First-principles data

At the DFT (r2SCAN) level, Pd2 Ra3 (P63/mmc) shows a net magnetization of 0.00 μ_B/atom.

At the DFT (r2SCAN) level, Ni2 Y1 (P6/mmm) shows a compression modulus of 112 GPa.

At the DFT (r2SCAN) level, an Au2 Hf3 N2(001) slab (Pmmn) shows a WF of 4.13 eV.

At the DFT (r2SCAN) level, Al30 Mn1 O48 Si1 (P1) shows a compression modulus of 252 GPa.

According to DFT (r2SCAN), normal spinel NiAl2O4 has a ΔH_f of -2.64 eV atom⁻¹. As measured, it has a formation enthalpy of -1915.9 kJ/mol (298 K).

At the r2SCAN+rVV10 level, a neutral missing As atom (v_As) in As1 Si3 (P-3m1) shows a total magnetic moment difference (cell with one vacancy minus perfect cell) of 0.00 Bohr magnetons.

According to r2SCAN+rVV10, Cu2 K1 Sc1 Sr2 Zn2 (P-6m2) has a ΔH_f of -0.17 eV atom⁻¹.

At the DFT (r2SCAN) level, an ordered In0.5Ga0.5Te(11-20) slab (R3m) shows a surface energy of 0.49 J/m^2.

At the r2SCAN+rVV10 level, a Na6 S5 Se1(11-20) slab (P321) shows a surface energy of 0.42 J/m^2.

At the r2SCAN+U level, K3 Mo4 O12 (R-3) shows a modulus of rigidity (G) of 17 GPa and a tensile modulus of 42 GPa.

According to DFT (r2SCAN), a neutral missing S atom (v_S) in Ca15 Po1 S14 (Immm) has a total magnetic moment difference (cell with one vacancy minus perfect cell) of 0.00 Bohr magnetons.

At the DFT (r2SCAN) level, PdHf11O24 (P1) shows a net magnetization of 0.00 μ_B/atom.

At the DFT (r2SCAN) level, Ac2 Se7 Si2 (P21/c) shows a ρ of 5.30 g/cc, an energy relative to the most stable decomposition products of 29 meV/atom and a cohesion energy of 4.46 eV atom⁻¹.

At the r2SCAN+rVV10 level, Hg3 Na16 Te8 (R-3m) shows a modulus of rigidity (G) of 9 GPa and a tensile modulus of 23 GPa.

According to r2SCAN+U, Ge1 Li1 Mg7 O32 V15 (R3) has a ρ of 4.25 g/cc and an energy relative to the most stable decomposition products of 3 meV/atom.

At the DFT (r2SCAN) level, a Mn5 Pt6 Sb5(120) slab (I-4) shows a WF of 4.49 eV.

At the r2SCAN+rVV10 level, a neutral missing Te atom (v_Te) in Ba9 Hg2 Te9 (I4/mmm) shows a total magnetic moment difference (cell with one vacancy minus perfect cell) of 0.08 Bohr magnetons.

At the DFT (r2SCAN) level, Ge1 La3 Te2 (I4/mmm) shows a compression modulus of 56 GPa.

According to DFT (r2SCAN), a Bi8 Rh5(101) slab (P-1) has a surface energy of 0.67 J/m^2.

At the DD-r2SCANH with spin-orbit coupling level, Al2 Mg1 Te4 (I-4) shows an energy by which the lowest direct gap exceeds the band gap with the DD-r2SCANH functional of 0.00 eV.

At the DD-r2SCANH with spin-orbit coupling level, Cu2 Li1 Se4 Ta1 (P-42m) shows a calculated band-gap energy of 2.87 eV.

According to RPBE, a Co1 La5 S4(310) slab (I4/m) has a RPBE adsorption energy of N of -1.47 eV.

According to DFT (r2SCAN), Bi3 Ca2 F20 K3 Sr2 (I41/amd) has a volume of 15.6 A^3/atom.

According to r2SCAN+rVV10, a Cl5 La1 Tl2(101) slab (Pnma) has a valence band maximum below the vacuum level of 6.54 eV.